r²SCAN predicts that an O atom (neighbours Ga at 1.85 Å (which has 3 O), Zn at 2.02 Å (4 O), In at 2.03 Å (4 O); 3.4 Å from the defect) at an O vacancy (charge +1; the missing O was bonded to 2 In, 1 Ga and 1 Zn; nearest metals Ga at 1.8 Å, Zn at 2.3 Å, In at 2.4 Å, In at 3.1 Å and Ga at 3.7 Å) in InGaZnO₄ in a low-density amorphous state at 5.24 g/cm³ (remark: not checked against measurements; a learned potential made the glass; this form is never the stable one in HSE06) has an isotropic ¹⁷O hyperfine coupling of -67.3 MHz, a principal ¹⁷O hyperfine value (smallest in size) of -58.4 MHz, a principal ¹⁷O hyperfine value (middle in size) of -59.7 MHz and a principal ¹⁷O hyperfine value (largest in size) of -83.8 MHz.